Calculated properties

HISS gives Mn3Si in Pm-3n (remark: doubtful) a VRH Poisson's ratio of 0.179, a longitudinal acoustic velocity (polycrystalline average) of 5.548 km s⁻¹, a speed of sound (shear waves, polycrystal) of 3.468 km s⁻¹ and an elastic Debye temperature θ_D of 451.2 K. PBEsol predicts that Au6CdBi in Pmm2, no. 25 (remark: without LO-TO splitting) has an ω_max(Γ) of 145 cm⁻¹. SevenNet-l3i5 (machine-learned potential) gives RbSnTe2 in I4/mcm, no. 140 a mean atomic volume of 37.8 Å³/atom. SOGGA11 gives CuSnAgIn in Pmm2, no. 25 a mean atomic volume of 21.6 Å³/atom. LAK predicts that B5P2AsSb2 in P1, no. 1 (ordered P1 structure with 44% unlike-atom pairs) (remark: doubtful: it includes the strain energy of another functional's geometry) has an energy per atom referenced to the C2 atomic arrangement of 6.918 meV atom⁻¹. PET-OMat-S (machine-learned potential) gives Mg6Cd2Zn4Te3S9 in Pm, no. 6 a ΔE_f of -0.90 eV atom⁻¹. AM05+U gives RbKZnTe in F-43m, no. 216 a mean atomic volume of 37.3 Å³/atom. r2SCAN+D3(BJ) gives C42F28 in P-1, no. 2 a ΔE_f of -0.72 eV atom⁻¹. r2SCAN+D3(BJ) predicts that ordered TiWS0.5Se3.5 in P3m1, no. 156 has a ΔE_f of -0.91 eV atom⁻¹. PET-OMat-S (machine-learned potential) predicts that LaCoAl6 in P4/mmm, no. 123 (in the LaCoGa6 lattice) has an elastic tensor component C44 of 57.46 GPa, a VRH Poisson's ratio of 0.240, a longitudinal acoustic velocity (polycrystalline average) of 6.256 km s⁻¹, a speed of sound (shear waves, polycrystal) of 3.660 km s⁻¹ and an elastic Debye temperature θ_D of 456.1 K. EAM (force field) gives Co9AgCu2 in P-1 (-1% biaxial strain in the (001) plane) a mean atomic volume of 11.8 Å³/atom. PET-OMat-S (machine-learned potential) gives Sc5InGaN7 in R3m, no. 160 a lowest zone-centre optic mode frequency (negative when imaginary) of 68.93 cm⁻¹.